Relaxed structures from a DFT study of Au on Ga's site in GaP (F-43m)

They can include metastable forms and reference structures, such as a clean host or a free molecule. Learned potentials proposed many of the starting structures, and made any amorphous part.

A periodic cell (AuGa127P128), relaxed in r2SCAN:
256
Lattice="-10.9039 10.9039 10.9039 10.9039 -10.9039 10.9039 10.9039 10.9039 -10.9039" pbc="T T T"
P 9.545 9.546 -6.851
Ga 5.453 5.454 -5.453
Ga 8.185 8.185 -5.475
P 6.824 4.095 -4.093
P 12.265 4.093 -4.095
P 4.094 6.824 -4.093
P 9.544 6.823 -4.103
P 6.822 9.544 -4.103
P 4.092 12.266 -4.094
Ga 5.464 2.736 -2.726
Ga 10.903 2.731 -2.728
Ga 16.348 2.728 -2.723
Ga 2.735 5.464 -2.726
Ga 8.185 5.462 -2.732
Ga 13.625 5.458 -2.731
Ga 5.461 8.186 -2.732
Ga 10.905 8.183 -2.736
Ga 2.73 10.904 -2.727
Ga 8.183 10.905 -2.736
Ga 5.458 13.625 -2.731
Ga 2.728 16.349 -2.723
P 6.822 1.367 -1.363
P 12.265 1.367 -1.363
P 17.706 1.368 -1.357
P 4.14 4.14 -1.37
P 9.544 4.097 -1.365
P 14.985 4.096 -1.364
P 1.367 6.822 -1.363
P 6.838 6.838 -1.368
P 12.264 6.821 -1.367
P 4.096 9.544 -1.365
P 9.547 9.548 -1.369
P 1.366 12.265 -1.363
P 6.821 12.264 -1.367
P 4.096 14.985 -1.364
P 1.367 17.706 -1.357
P 1.448 1.448 -1.313
Ga 5.462 0.002 0.001
Ga 10.904 0 -0.001
Ga 16.346 -0.002 0.001
Ga 8.183 2.733 -0.001
Ga 13.625 2.733 0.001
Ga 2.796 2.796 -0.001
Ga 0.002 5.461 0.001
Ga 5.485 5.486 0.002
Ga 10.904 5.46 0.001
Ga 2.732 8.183 -0.001
Ga 8.192 8.192 0.002
Ga 0 10.904 -0.001
Ga 5.459 10.904 0.001
Ga 2.732 13.626 0.001
Ga -0.002 16.346 0.001
P 4.106 1.376 1.358
P 9.543 1.366 1.363
P 14.986 1.366 1.362
P 1.376 4.106 1.358
P 6.825 4.099 1.364
P 12.264 4.097 1.367
P 4.098 6.825 1.364
P 9.545 6.823 1.368
P 1.365 9.543 1.362
P 6.822 9.546 1.368
P 4.096 12.265 1.367
P 1.366 14.986 1.362
Ga 10.903 -2.729 2.727
Ga 2.723 -0.003 2.682
Ga 8.182 -0.001 2.724
Ga 13.626 0.001 2.724
Ga 19.084 0.004 2.682
Ga -0.004 2.722 2.681
Ga 5.463 2.731 2.726
Ga 10.904 2.729 2.727
Ga 16.348 2.731 2.724
Ga 2.731 5.463 2.726
Ga 8.184 5.458 2.731
Ga 13.624 5.461 2.734
Ga -0.001 8.182 2.724
Ga 5.457 8.184 2.731
Ga 10.903 8.183 2.738
Ga -2.729 10.903 2.727
Ga 2.729 10.905 2.727
Ga 8.183 10.904 2.738
Ga 0 13.626 2.724
Ga 5.46 13.625 2.734
Ga 2.731 16.349 2.724
Ga 0.003 19.086 2.681
P 6.819 -4.092 4.092
P 12.265 -4.09 4.093
P 4.088 -1.363 4.072
P 9.542 -1.363 4.089
P 14.987 -1.362 4.087
P 1.358 1.358 4.053
P 6.82 1.363 4.087
P 12.265 1.364 4.089
P 17.719 1.363 4.072
P -1.363 4.088 4.072
P 4.09 4.09 4.083
P 9.542 4.091 4.093
P 14.988 4.093 4.091
P -4.093 6.82 4.091
P 1.362 6.82 4.087
P 6.817 6.817 4.094
P 12.265 6.824 4.106
P -1.364 9.543 4.089
P 4.09 9.542 4.093
P 9.543 9.544 4.107
P -4.091 12.266 4.093
P 1.363 12.265 4.089
P 6.823 12.265 4.106
P -1.363 14.988 4.087
P 4.092 14.988 4.092
P 1.363 17.72 4.072
Ga 2.724 -2.724 5.436
Ga 0 0 5.425
Ga 5.449 0 5.441
Ga 16.358 0 5.442
Ga -2.724 2.724 5.436
Ga 2.719 2.719 5.429
Ga 0 5.449 5.441
Ga -0.001 16.359 5.441
Ga 5.453 -5.453 5.454
Ga 10.904 -5.452 5.461
Ga 8.179 -2.725 5.452
Ga 13.628 -2.723 5.452
Ga 10.904 0 5.452
Ga 8.179 2.724 5.452
Ga 13.629 2.725 5.452
Ga -5.454 5.453 5.453
Ga 5.45 5.451 5.451
Ga 10.903 5.453 5.461
Ga -2.725 8.179 5.452
Ga 2.723 8.179 5.452
Ga 8.177 8.178 5.464
Ga -5.452 10.904 5.46
Ga 0 10.904 5.452
Ga 5.451 10.903 5.46
Ga -2.724 13.628 5.452
Ga 2.724 13.629 5.452
P 6.814 -6.815 6.823
P 12.272 -6.809 6.826
P 4.085 -4.086 6.807
P 9.54 -4.085 6.818
P 1.36 -1.36 6.799
P 6.811 -1.362 6.81
P 12.267 -1.361 6.816
P -1.361 1.361 6.799
P 4.081 1.36 6.801
P 9.541 1.361 6.816
P -4.086 4.086 6.807
P 1.359 4.081 6.801
P 6.809 4.08 6.811
P 12.267 4.085 6.818
P -6.815 6.815 6.823
P -1.362 6.811 6.809
P 4.08 6.809 6.811
P 9.535 6.81 6.827
P -4.085 9.541 6.817
P 1.361 9.541 6.816
P 6.809 9.536 6.826
P -6.809 12.273 6.826
P -1.361 12.267 6.816
P 4.085 12.267 6.818
Ga 10.923 -8.176 8.219
Ga 8.175 -5.445 8.181
Ga 5.446 -2.721 8.173
Ga 10.904 -2.722 8.18
Ga 2.721 -0.002 8.168
Ga 8.173 0.001 8.176
Ga -0.002 2.721 8.168
Ga 5.442 2.718 8.172
Ga 10.903 2.723 8.18
Ga -2.721 5.446 8.173
Ga 2.718 5.442 8.171
Ga 8.168 5.44 8.178
Ga -5.444 8.175 8.18
Ga 0 8.174 8.176
Ga 5.439 8.168 8.178
Ga 10.884 8.176 8.22
Ga -8.175 10.923 8.219
Ga -2.723 10.904 8.18
Ga 2.722 10.904 8.18
Ga 8.174 10.885 8.219
P 9.536 -6.803 9.547
P 6.807 -4.082 9.54
P 4.082 -1.36 9.537
P 9.537 -1.361 9.541
P 1.356 1.356 9.535
P 6.807 1.36 9.539
P -1.36 4.083 9.537
P 4.066 4.066 9.536
P 9.537 4.082 9.541
P -4.081 6.808 9.54
P 1.359 6.807 9.539
P 6.763 6.764 9.533
P -6.802 9.536 9.547
P -1.361 9.537 9.541
P 4.081 9.537 9.541
P 9.454 9.457 9.592
Ga 8.143 -8.144 10.902
Ga 5.432 -5.433 10.902
Ga 2.717 -2.717 10.904
Ga 8.171 -2.722 10.905
Ga 0 0 10.905
Ga 5.444 0 10.905
Ga -2.718 2.717 10.904
Ga 2.711 2.712 10.906
Ga 8.171 2.721 10.903
Ga -5.433 5.433 10.901
Ga -0.001 5.444 10.905
Ga 5.418 5.419 10.906
Ga -8.143 8.143 10.901
Ga 8.107 8.108 10.903
Ga -2.722 8.172 10.905
Ga 2.721 8.172 10.903
P 9.5 -9.502 12.226
P -9.5 9.5 12.227
P 6.787 -6.788 12.27
P 4.075 -4.076 12.272
P 9.538 -4.082 12.266
P 1.359 -1.359 12.274
P 6.807 -1.361 12.271
P -1.359 1.359 12.274
P 4.081 1.358 12.272
P 9.538 1.361 12.266
P -4.076 4.076 12.272
P 1.358 4.081 12.272
P 6.805 4.079 12.268
P -6.787 6.787 12.27
P -1.361 6.807 12.271
P 4.078 6.805 12.268
P 9.527 6.798 12.261
P -4.082 9.538 12.266
P 1.361 9.539 12.266
P 6.797 9.528 12.262
Ga 8.173 -5.445 13.627
Ga 5.443 -2.72 13.638
Ga 2.721 0 13.642
Ga 0 2.721 13.642
Ga 5.446 2.72 13.635
Ga -2.721 5.443 13.638
Ga 2.719 5.446 13.635
Ga 8.172 5.441 13.63
Ga -5.445 8.173 13.628
Ga 5.44 8.173 13.63
P 4.08 -1.361 15.01
P 1.36 1.36 15.01
P -1.362 4.081 15.01
P 4.087 4.087 14.998
P 6.813 6.813 14.987
Ga 2.715 -2.715 16.386
Ga 0 0 16.385
Ga -2.715 2.715 16.386
Ga 2.726 2.727 16.368
P 1.353 -1.353 17.767
P -1.354 1.353 17.767
Au 0.001 -0.001 21.711

A periodic cell (AuGa127P128), relaxed in HSE06:
256
Lattice="-10.9302 10.9302 10.9302 10.9302 -10.9302 10.9302 10.9302 10.9302 -10.9302" pbc="T T T"
P 9.569 9.569 -6.871
Ga 5.466 5.466 -5.465
Ga 8.204 8.205 -5.49
P 6.84 4.105 -4.102
P 12.294 4.104 -4.106
P 4.104 6.84 -4.102
P 9.567 6.84 -4.114
P 6.839 9.568 -4.114
P 4.104 12.295 -4.106
Ga 5.478 2.742 -2.731
Ga 10.93 2.738 -2.735
Ga 16.385 2.736 -2.731
Ga 2.741 5.479 -2.731
Ga 8.206 5.475 -2.739
Ga 13.657 5.472 -2.738
Ga 5.475 8.206 -2.739
Ga 10.931 8.204 -2.743
Ga 2.738 10.93 -2.735
Ga 8.203 10.932 -2.743
Ga 5.471 13.658 -2.738
Ga 2.736 16.386 -2.731
P 6.84 1.37 -1.366
P 12.294 1.371 -1.366
P 17.744 1.372 -1.361
P 9.567 4.108 -1.369
P 15.019 4.107 -1.368
P 4.152 4.153 -1.374
P 1.37 6.84 -1.366
P 12.293 6.839 -1.37
P 6.855 6.856 -1.371
P 4.107 9.568 -1.368
P 9.57 9.571 -1.372
P 1.37 12.294 -1.366
P 6.838 12.294 -1.37
P 4.107 15.02 -1.368
P 1.372 17.745 -1.36
P 1.459 1.459 -1.3
Ga 5.477 0.002 0.001
Ga 10.93 0 0
Ga 16.382 -0.002 0.001
Ga 8.203 2.74 0
Ga 13.657 2.74 0.002
Ga 2.812 2.813 0.009
Ga 0.001 5.478 0.001
Ga 5.5 5.501 0.004
Ga 10.93 5.474 0.001
Ga 2.739 8.204 0
Ga 8.212 8.213 0.003
Ga -0.001 10.93 0
Ga 5.473 10.931 0.001
Ga 2.74 13.657 0.002
Ga -0.002 16.383 0.001
P 4.121 1.381 1.362
P 9.566 1.37 1.366
P 15.02 1.37 1.366
P 1.381 4.121 1.362
P 6.843 4.11 1.369
P 12.294 4.108 1.371
P 4.109 6.843 1.369
P 9.569 6.84 1.373
P 1.369 9.567 1.366
P 6.84 9.569 1.373
P 4.107 12.294 1.371
P 1.369 15.021 1.366
Ga 10.929 -2.737 2.735
Ga 2.729 0 2.683
Ga 8.202 0 2.731
Ga 13.657 0 2.731
Ga 19.131 0 2.683
Ga 0 2.729 2.682
Ga 5.48 2.739 2.736
Ga 10.93 2.737 2.735
Ga 16.387 2.738 2.73
Ga 2.739 5.48 2.735
Ga 8.204 5.472 2.739
Ga 13.656 5.475 2.742
Ga -0.001 8.203 2.731
Ga 5.471 8.205 2.739
Ga 10.93 8.204 2.747
Ga 2.736 10.931 2.735
Ga 8.203 10.93 2.747
Ga 0 13.658 2.731
Ga 5.474 13.657 2.742
Ga 2.737 16.387 2.729
Ga -0.001 19.132 2.682
P 6.835 -4.102 4.101
P 12.294 -4.102 4.105
P 4.094 -1.366 4.077
P 9.565 -1.367 4.099
P 15.022 -1.366 4.098
P 1.36 1.361 4.059
P 6.838 1.366 4.098
P 12.294 1.367 4.099
P 17.765 1.366 4.077
P -1.366 4.095 4.076
P 4.101 4.101 4.093
P 9.565 4.102 4.105
P 15.024 4.102 4.101
P -4.103 6.836 4.101
P 1.365 6.838 4.098
P 6.834 6.834 4.106
P 12.294 6.841 4.118
P -1.367 9.566 4.099
P 4.101 9.566 4.105
P 9.567 9.567 4.119
P -4.102 12.295 4.105
P 1.366 12.295 4.099
P 6.84 12.295 4.118
P -1.366 15.022 4.098
P 4.102 15.025 4.101
P 1.365 17.766 4.077
Ga 2.729 -2.73 5.447
Ga -0.001 0 5.437
Ga -2.73 2.73 5.447
Ga 2.725 2.725 5.441
Ga 5.466 -5.466 5.466
Ga 10.93 -5.467 5.477
Ga 8.198 -2.731 5.465
Ga 13.66 -2.73 5.467
Ga 5.46 0 5.452
Ga 10.93 0 5.466
Ga 16.4 0 5.452
Ga 8.199 2.73 5.467
Ga 13.662 2.731 5.465
Ga -5.467 5.466 5.466
Ga -0.001 5.46 5.452
Ga 5.463 5.464 5.465
Ga 10.929 5.467 5.477
Ga -2.732 8.198 5.465
Ga 2.73 8.2 5.467
Ga 8.197 8.198 5.48
Ga -5.467 10.931 5.476
Ga -0.001 10.93 5.466
Ga 5.466 10.93 5.476
Ga -2.731 13.661 5.467
Ga 2.73 13.662 5.465
Ga 0 16.4 5.452
P 6.83 -6.83 6.839
P 12.301 -6.828 6.847
P 4.094 -4.095 6.822
P 9.563 -4.094 6.834
P 1.363 -1.364 6.813
P 6.825 -1.365 6.825
P 12.296 -1.364 6.833
P -1.364 1.364 6.814
P 4.09 1.363 6.816
P 9.563 1.364 6.833
P -4.095 4.095 6.822
P 1.362 4.09 6.816
P 6.825 4.09 6.828
P 12.296 4.094 6.834
P -6.831 6.83 6.84
P -1.365 6.826 6.824
P 4.089 6.826 6.828
P 9.558 6.828 6.848
P -4.094 9.563 6.834
P 1.363 9.564 6.833
P 6.827 9.559 6.847
P -6.829 12.302 6.847
P -1.364 12.297 6.833
P 4.093 12.297 6.834
Ga 10.948 -8.195 8.246
Ga 8.194 -5.455 8.199
Ga 5.458 -2.727 8.192
Ga 10.929 -2.728 8.2
Ga 2.726 -0.001 8.187
Ga 8.191 0 8.196
Ga -0.002 2.727 8.187
Ga 5.454 2.724 8.191
Ga 10.93 2.728 8.2
Ga -2.728 5.458 8.192
Ga 2.723 5.455 8.191
Ga 8.188 5.452 8.199
Ga -5.456 8.194 8.199
Ga -0.001 8.192 8.195
Ga 5.451 8.188 8.199
Ga 10.911 8.195 8.246
Ga -8.195 10.949 8.246
Ga -2.728 10.93 8.2
Ga 2.727 10.931 8.2
Ga 8.194 10.912 8.246
P 9.557 -6.814 9.57
P 6.822 -4.09 9.563
P 4.091 -1.363 9.56
P 9.559 -1.364 9.565
P 1.359 1.359 9.558
P 6.822 1.362 9.562
P -1.364 4.091 9.56
P 4.074 4.075 9.559
P 9.559 4.09 9.565
P -4.09 6.823 9.562
P 1.362 6.823 9.562
P 6.777 6.777 9.556
P 9.47 9.472 9.63
P -6.815 9.558 9.57
P -1.364 9.559 9.565
P 4.089 9.56 9.565
Ga 8.154 -8.155 10.92
Ga 5.443 -5.444 10.928
Ga 2.722 -2.723 10.931
Ga 8.19 -2.727 10.932
Ga -0.001 0 10.932
Ga 5.456 -0.001 10.932
Ga -2.724 2.723 10.931
Ga 2.717 2.718 10.933
Ga 8.19 2.726 10.93
Ga -5.444 5.444 10.928
Ga 5.429 5.43 10.934
Ga -0.001 5.456 10.932
Ga 8.117 8.117 10.94
Ga -8.155 8.155 10.92
Ga -2.728 8.19 10.932
Ga 2.726 8.19 10.93
P 9.518 -9.519 12.243
P -9.519 9.519 12.243
P 6.801 -6.802 12.299
P 4.084 -4.085 12.302
P 9.56 -4.09 12.296
P 1.361 -1.362 12.305
P 6.822 -1.364 12.301
P -1.363 1.362 12.305
P 4.09 1.361 12.303
P 9.56 1.364 12.296
P -4.085 4.085 12.302
P 1.36 4.09 12.303
P 6.82 4.087 12.299
P -6.802 6.802 12.3
P -1.364 6.822 12.301
P 4.086 6.821 12.299
P 9.548 6.809 12.292
P 6.808 9.549 12.292
P -4.091 9.561 12.296
P 1.363 9.561 12.296
Ga 8.192 -5.457 13.66
Ga 5.455 -2.727 13.673
Ga 2.726 0 13.677
Ga 8.193 0 13.665
Ga -0.001 2.727 13.677
Ga 5.458 2.725 13.669
Ga -2.727 5.455 13.673
Ga 2.725 5.458 13.669
Ga 8.19 5.45 13.666
Ga -5.458 8.193 13.66
Ga 5.45 8.191 13.666
P 4.089 -1.365 15.048
P 1.362 1.363 15.05
P -1.365 4.089 15.048
P 4.095 4.096 15.036
P 6.828 6.829 15.024
Ga 2.72 -2.721 16.43
Ga -0.001 0 16.429
Ga -2.721 2.721 16.43
Ga 2.732 2.732 16.41
P 1.355 -1.356 17.816
P -1.356 1.356 17.816
Au 0 0 21.747

A periodic cell (AuGa127P128, net moment 2 μB), relaxed in HSE06:
256
Lattice="-10.9302 10.9302 10.9302 10.9302 -10.9302 10.9302 10.9302 10.9302 -10.9302" pbc="T T T"
P 12.302 9.556 -9.557
P 9.556 12.303 -9.557
P 9.562 9.562 -6.838
Ga 5.465 5.466 -5.465
Ga 8.197 8.197 -5.469
P 6.839 4.104 -4.102
P 12.296 4.101 -4.101
P 4.103 6.84 -4.102
P 9.567 6.834 -4.103
P 6.834 9.567 -4.103
P 4.101 12.297 -4.101
Ga 5.475 2.741 -2.735
Ga 10.93 2.735 -2.733
Ga 16.395 2.731 -2.731
Ga 2.741 5.475 -2.735
Ga 8.203 5.47 -2.734
Ga 13.662 5.468 -2.735
Ga 5.469 8.203 -2.734
Ga 10.932 8.2 -2.735
Ga 2.734 10.93 -2.733
Ga 8.199 10.932 -2.735
Ga 5.467 13.662 -2.735
Ga 2.731 16.395 -2.731
P 6.835 1.369 -1.367
P 12.296 1.369 -1.366
P 4.145 4.145 -1.374
P 9.566 4.102 -1.366
P 15.027 4.1 -1.367
P 1.368 6.835 -1.367
P 12.296 6.833 -1.367
P 6.85 6.851 -1.369
P 4.102 9.567 -1.366
P 9.569 9.57 -1.368
P 1.368 12.296 -1.366
P 6.833 12.297 -1.367
P 4.1 15.028 -1.367
P 1.453 1.454 -1.345
Ga 5.469 0.004 0.001
Ga 10.93 0 -0.001
Ga 8.2 2.736 0
Ga 13.661 2.736 0.001
Ga 2.794 2.794 -0.006
Ga 0.004 5.469 0.001
Ga 5.493 5.494 0.001
Ga 10.931 5.469 0.002
Ga 2.735 8.2 0
Ga 8.209 8.209 0.003
Ga 0 10.93 -0.001
Ga 5.468 10.931 0.002
Ga 2.735 13.661 0.001
P 6.834 -1.367 1.365
P 12.295 -1.366 1.365
P 4.11 1.38 1.363
P 9.564 1.367 1.365
P 15.026 1.367 1.365
P 1.38 4.111 1.363
P 6.838 4.105 1.367
P 12.296 4.103 1.369
P -1.367 6.834 1.365
P 4.105 6.839 1.367
P 9.567 6.836 1.37
P 1.366 9.565 1.365
P 6.835 9.568 1.37
P -1.367 12.296 1.365
P 4.102 12.297 1.369
P 1.366 15.026 1.365
Ga 5.465 -2.731 2.73
Ga 10.929 -2.732 2.732
Ga 2.731 0.014 2.714
Ga 8.199 -0.001 2.732
Ga 13.66 0.001 2.732
Ga 19.127 -0.014 2.715
Ga 0.014 2.732 2.714
Ga 5.473 2.737 2.734
Ga 10.93 2.732 2.732
Ga 16.394 2.732 2.73
Ga -2.732 5.466 2.73
Ga 2.736 5.474 2.734
Ga 8.202 5.468 2.735
Ga 13.661 5.469 2.738
Ga -0.001 8.2 2.732
Ga 5.467 8.202 2.735
Ga 10.931 8.2 2.74
Ga -2.733 10.93 2.732
Ga 2.732 10.931 2.732
Ga 8.2 10.931 2.74
Ga 0 13.661 2.732
Ga 5.469 13.662 2.738
Ga 2.731 16.395 2.73
Ga -0.015 19.127 2.716
P 6.83 -4.099 4.099
P 12.295 -4.096 4.098
P 4.096 -1.364 4.09
P 9.564 -1.366 4.099
P 15.025 -1.365 4.098
P 1.367 1.368 4.092
P 6.835 1.366 4.098
P 12.295 1.367 4.099
P 17.763 1.364 4.091
P -1.365 4.097 4.09
P 4.1 4.1 4.097
P 9.564 4.097 4.099
P 15.029 4.099 4.099
P -4.1 6.831 4.099
P 1.365 6.835 4.098
P 6.831 6.831 4.099
P 12.297 6.836 4.109
P -1.367 9.565 4.099
P 4.096 9.565 4.099
P 9.565 9.566 4.108
P -4.097 12.296 4.098
P 1.366 12.296 4.099
P 6.836 12.297 4.109
P -1.366 15.025 4.098
P 4.099 15.03 4.099
P 1.364 17.763 4.091
Ga 5.466 -5.466 5.466
Ga 10.931 -5.461 5.465
Ga 2.73 -2.73 5.457
Ga 8.197 -2.732 5.465
Ga 13.661 -2.73 5.465
Ga -0.001 0 5.456
Ga 5.463 0.001 5.461
Ga 10.93 0 5.466
Ga 16.396 -0.001 5.461
Ga -2.731 2.73 5.457
Ga 2.733 2.733 5.461
Ga 8.198 2.73 5.465
Ga 13.663 2.732 5.465
Ga -5.467 5.466 5.466
Ga 0.001 5.464 5.461
Ga 5.464 5.464 5.465
Ga 10.929 5.462 5.466
Ga -2.733 8.197 5.465
Ga 2.73 8.199 5.465
Ga 8.195 8.195 5.468
Ga -5.462 10.931 5.465
Ga 0 10.93 5.466
Ga 5.461 10.93 5.466
Ga -2.73 13.662 5.465
Ga 2.732 13.663 5.465
Ga -0.002 16.396 5.461
P 6.832 -6.832 6.836
P 12.304 -6.82 6.828
P 4.097 -4.097 6.827
P 9.563 -4.097 6.832
P 1.365 -1.366 6.825
P 6.829 -1.366 6.829
P 12.296 -1.365 6.833
P -1.366 1.366 6.825
P 4.095 1.363 6.827
P 9.564 1.365 6.833
P -4.098 4.097 6.827
P 1.363 4.096 6.827
P 6.826 4.091 6.828
P 12.297 4.098 6.832
P -6.833 6.833 6.836
P -1.367 6.829 6.829
P 4.09 6.827 6.828
P 9.556 6.821 6.829
P -4.098 9.563 6.832
P 1.365 9.564 6.833
P 6.821 9.557 6.829
P -6.821 12.304 6.828
P -1.366 12.296 6.833
P 4.097 12.297 6.832
Ga 10.955 -8.192 8.213
Ga 8.199 -5.465 8.2
Ga 5.462 -2.732 8.196
Ga 10.929 -2.731 8.199
Ga 2.73 -0.002 8.195
Ga 8.195 0 8.197
Ga -0.002 2.73 8.195
Ga 5.46 2.727 8.196
Ga 10.93 2.731 8.199
Ga -2.732 5.463 8.196
Ga 2.727 5.46 8.196
Ga 8.189 5.455 8.196
Ga -5.465 8.199 8.2
Ga 0 8.196 8.197
Ga 5.455 8.189 8.196
Ga 10.906 8.194 8.214
Ga -2.732 10.93 8.199
Ga 2.731 10.931 8.199
Ga 8.193 10.907 8.214
Ga -8.193 10.956 8.213
P 9.57 -6.829 9.565
P 6.83 -4.098 9.563
P 4.096 -1.367 9.563
P 9.561 -1.366 9.564
P 1.36 1.361 9.562
P 6.827 1.364 9.564
P -1.367 4.097 9.563
P 4.079 4.08 9.561
P 9.561 4.095 9.563
P -4.098 6.83 9.563
P 1.363 6.828 9.564
P 6.785 6.786 9.556
P 12.29 6.828 9.565
P 9.477 9.477 9.587
P -6.829 9.571 9.565
P -1.366 9.562 9.564
P 4.095 9.561 9.563
P 6.828 12.29 9.565
Ga 8.2 -8.201 10.916
Ga 5.464 -5.464 10.928
Ga 2.731 -2.732 10.931
Ga 8.194 -2.731 10.931
Ga 0 0 10.933
Ga 5.461 -0.001 10.932
Ga -2.732 2.732 10.931
Ga 2.721 2.721 10.933
Ga 8.194 2.73 10.93
Ga 5.436 5.437 10.932
Ga -5.465 5.464 10.928
Ga -0.001 5.462 10.932
Ga 10.926 5.461 10.932
Ga 8.136 8.136 10.926
Ga -8.201 8.201 10.916
Ga -2.731 8.195 10.931
Ga 2.73 8.195 10.93
Ga 5.46 10.926 10.932
P 6.833 -6.833 12.296
P 4.098 -4.099 12.299
P 1.366 -1.366 12.301
P 6.827 -1.366 12.299
P -1.367 1.366 12.301
P 4.094 1.362 12.3
P -4.099 4.099 12.299
P 1.362 4.094 12.3
P 6.825 4.092 12.297
P -6.834 6.833 12.296
P -1.367 6.828 12.299
P 4.091 6.825 12.297
P 9.55 6.819 12.294
P 6.818 9.55 12.294
Ga 5.461 -2.731 13.668
Ga 2.73 -0.001 13.671
Ga -0.001 2.73 13.671
Ga 5.462 2.728 13.665
Ga -2.732 5.461 13.668
Ga 2.728 5.463 13.665
Ga 8.193 5.456 13.665
Ga 5.456 8.193 13.665
P 4.094 -1.367 15.039
P 1.364 1.365 15.039
P -1.367 4.094 15.039
P 4.099 4.099 15.029
P 6.829 6.83 15.027
Ga 2.723 -2.723 16.416
Ga 0 0 16.412
Ga -2.724 2.723 16.416
Ga 2.735 2.735 16.398
P 1.357 -1.357 17.794
P -1.358 1.358 17.794
Au 0 0.001 21.723
